Task: estimate the HSE06 on r2SCAN geometries result for the 90° Shockley partial dislocation on the basal plane in hexagonal gallium nitride (GaN) (#186) (Burgers vector b = 1/3⟨1-100⟩, dislocation line ∥ ⟨11-20⟩, glide plane (0001), most stable core found, periodic dipole array, core–core distance 15 Å) (remark: not checked against measurements; a split core, whose energy depends on the cell).
Answer: average line energy of the Ga- and N-terminated dislocation cores, sum of core, elastic strain and fault terms 1.289 eV/Å

Task: estimate the DFT-r2SCAN result for the Lomer dislocation in cubic Si (#227) (Burgers vector 1/2⟨110⟩, line along ⟨110⟩, glide plane (001), core structure: 5/7 ring, dipole array with cores 19 Å apart) (remark: not checked against measurements; the crystal between the cell's cores is strongly sheared).
Answer: E_core + Eel per unit length of dislocation 1.163 eV/Å, pre-logarithmic factor of the dislocation elastic energy 0.675 eV/Å and dislocation excess volume per unit length 2.2 Å³/Å

Task: estimate the dielectric-dependent r2SCAN hybrid on r2SCAN geometries result for the Lomer dislocation in cubic cadmium telluride (CdTe) (#216) (Burgers vector b = 1/2⟨110⟩, ξ = ⟨110⟩, glide on (001), lowest-energy core configuration among those tried, dipole supercell, d_core–core = 23 Å) (remark: not checked against measurements; the cell has little or no gap, so it may not be converged; the crystal between the cell's cores is strongly sheared).
Answer: dislocation line energy (core + elastic), average of the Cd and Te cores 0.716 eV/Å

Task: estimate the dielectric-dependent r2SCAN hybrid on r2SCAN geometries result for the 30° Shockley partial in BN (F-43m) (Burgers vector 1/6⟨112⟩, line along ⟨110⟩, glide plane (111), core structure: shuffle set, without the glide set's core column, dipole array with cores 12 Å apart) (remark: not checked against measurements).
Answer: average line energy of the B- and N-terminated dislocation cores, sum of core, elastic strain and fault terms 2.571 eV/Å

Q: What does dielectric-dependent r2SCAN hybrid on r2SCAN geometries give for the Lomer dislocation in cubic BAs (#216) (Burgers vector 1/2⟨110⟩, line along ⟨110⟩, glide plane (001), core structure: 5/7 ring, dipole array with cores 16 Å apart) (remark: not checked against measurements; the crystal between the cell's cores is strongly sheared)?
A: The dislocation line energy (core + elastic), average of the As and B cores is 1.782 eV/Å.

Q: What does RPBE on PBEsol geometries give for the 1/2⟨110⟩ 60° dislocation in Ir (Fm-3m) (Burgers vector 1/2⟨110⟩, line along ⟨110⟩, glide plane (111), dipole array with cores 24 Å apart) (remark: not checked against measurements)?
A: The E_core + Eel per unit length of dislocation is 1.889 eV/Å.

Task: estimate the RPBE on PBEsol geometries result for the edge dislocation with Burgers vector 1/2⟨110⟩ in cubic Al (#225) (Burgers vector b = 1/2⟨110⟩, line direction ξ = ⟨112⟩, glide on (111), dipole supercell, d_core–core = 25 Å) (remark: not checked against measurements).
Answer: E_core + Eel per unit length of dislocation 0.397 eV/Å

Q: What does HSE06 on r2SCAN geometries give for the Frank partial of vacancy type in Ge (Fd-3m) (Burgers vector 1/3⟨111⟩, line along ⟨110⟩, fault plane (111), lowest core structure found, dipole array with cores 16 Å apart) (remark: not checked against measurements; the cell has little or no gap, so it may not be converged; a split core, whose energy depends on the cell; an electronic state is unsure)?
A: The E_core + Eel + ESF per unit length of dislocation is 0.875 eV/Å.

Q: What does LAK on r2SCAN geometries give for the 90° Shockley partial dislocation on the basal plane in hexagonal indium nitride (InN) (#186) (Burgers vector b = 1/3⟨1-100⟩, dislocation line ∥ ⟨11-20⟩, glide plane (0001), most stable core found, periodic dipole array, core–core distance 12 Å) (remark: not checked against measurements; the cell has little or no gap, so it may not be converged; a split core, whose energy depends on the cell)?
A: The average line energy of the In- and N-terminated dislocation cores, sum of core, elastic strain and fault terms is 0.791 eV/Å.

Task: estimate the HSE06 on r2SCAN geometries result for the non-dissociated screw dislocation in cubic zinc selenide (ZnSe) (#216) (Burgers vector 1/2⟨110⟩, line along ⟨110⟩, core structure: shuffle set, in the middle of a six-membered ring, dipole array with cores 20 Å apart) (remark: not checked against measurements).
Answer: E_core + Eel per unit length of dislocation 0.539 eV/Å

Task: estimate the dielectric-dependent r2SCAN hybrid on r2SCAN geometries result for the interstitial Frank partial in cubic aluminum phosphide (AlP) (#216) (Burgers vector b = 1/3⟨111⟩, dislocation line ∥ ⟨110⟩, stacking fault plane (111), most stable core found, periodic dipole array, core–core distance 19 Å) (remark: not checked against measurements).
Answer: average line energy of the Al- and P-terminated dislocation cores, sum of core, elastic strain and fault terms 1.242 eV/Å

Q: What does RPBE on PBEsol geometries give for the 1/2⟨111⟩ 71° mixed dislocation in W (Im-3m) (Burgers vector 1/2⟨111⟩, line along ⟨111⟩, glide plane (110), dipole array with cores 22 Å apart) (remark: not checked against measurements)?
A: The E_core + Eel per unit length of dislocation is 1.991 eV/Å.

Q: What does HSE06 on r2SCAN geometries give for the vacancy Frank partial in hexagonal SiC (#186) (4H stacking, ⟨11-20⟩ line with b = 1/4[0001], fault lying in (0001), lowest-energy reconstruction found for the core, dipole array, core spacing 16 Å) (remark: not checked against measurements; a split core, whose energy depends on the cell)?
A: The average line energy of the C- and Si-terminated dislocation cores, sum of core, elastic strain and fault terms is 2.451 eV/Å.

Q: What does dielectric-dependent r2SCAN hybrid on r2SCAN geometries give for the vacancy Frank partial in cubic gallium arsenide (GaAs) (#216) (Burgers vector b = 1/3⟨111⟩, dislocation line ∥ ⟨110⟩, stacking fault plane (111), most stable core found, periodic dipole array, core–core distance 18 Å) (remark: not checked against measurements; a split core, whose energy depends on the cell)?
A: The average line energy of the As- and Ga-terminated dislocation cores, sum of core, elastic strain and fault terms is 0.912 eV/Å.

Q: What does r2SCAN on PBEsol geometries give for the edge dislocation with Burgers vector 1/2⟨110⟩ in cubic Pt (#225) (Burgers vector b = 1/2⟨110⟩, line direction ξ = ⟨112⟩, glide on (111), dipole supercell, d_core–core = 25 Å) (remark: not checked against measurements)?
A: The E_core + Eel per unit length of dislocation is 0.708 eV/Å.

Task: estimate the HSE06 on r2SCAN geometries result for the 30° Shockley partial dislocation on the basal plane in hexagonal aluminum nitride (AlN) (#186) (Burgers vector 1/3⟨1-100⟩, line along ⟨11-20⟩, glide plane (0001), core structure: shuffle set, without the glide set's core column, dipole array with cores 14 Å apart) (remark: not checked against measurements).
Answer: average line energy of the Al- and N-terminated dislocation cores, sum of core, elastic strain and fault terms 1.767 eV/Å

Q: What does dielectric-dependent r2SCAN hybrid on r2SCAN geometries give for the non-dissociated screw dislocation in cubic gallium antimonide (GaSb) (#216) (Burgers vector 1/2⟨110⟩, line along ⟨110⟩, core structure: shuffle set, in the middle of a six-membered ring, dipole array with cores 21 Å apart) (remark: not checked against measurements)?
A: The E_core + Eel per unit length of dislocation is 0.726 eV/Å.